## C8H10N4Se2 [C2/c, No. 15]
r²SCAN results
r2SCAN gap without the coupling: 2.25 eV

## vacancy-ordered double perovskite Rb2TiI6
r²SCAN results
r2SCAN gap without the coupling: 0.96 eV

## C14H17ClN2OS2 [P-1, No. 2]
r²SCAN results
r2SCAN gap without the coupling: 3.27 eV

## Cs6Br2Cl3F [C2/m, No. 12]
r²SCAN results
r2SCAN gap without the coupling: 5.19 eV

## TlV2O4(IO3)3 [Ima2, No. 46]
r²SCAN results
r2SCAN gap without the coupling: 1.81 eV

## RhSeF [C2/m, No. 12]
r²SCAN results
r2SCAN gap without the coupling: 0.98 eV

## CsSr2PaS5 [Immm]
r²SCAN results
r2SCAN gap without the coupling: 1.76 eV

## CH10AlFN2O6P2 [Cmcm, No. 63]
r²SCAN results
r2SCAN gap without the coupling: 6.29 eV